Computed values

compound; space group; system; method; solution energy of La on the Zr site [eV]; solution energy of La on the Zr site at saturation [eV]; relaxation volume of La on the Zr site [Å^3]
ZrTiN2; R-3m, No. 166; single lanthanum impurity atom; r2SCAN; -0.24; 1.86; 9.7